First-principles data

[HSE06] ordered TiSe1.5Te0.5 (#160) (remark: doubtful): calculated minimum direct energy gap = 0.877 eV
[CAM-B3LYP] PbSrInSbO6 (#216), on the lattice of PbSrBiSbO6: calculated minimum direct energy gap = 4.823 eV
[DD-r2SCANH] β-KrF2, at 3 GPa: calculated minimum direct energy gap = 7.679 eV
[HSE06+D3] C6H2F4O2 (#14), at 1 GPa: calculated minimum direct energy gap = 4.347 eV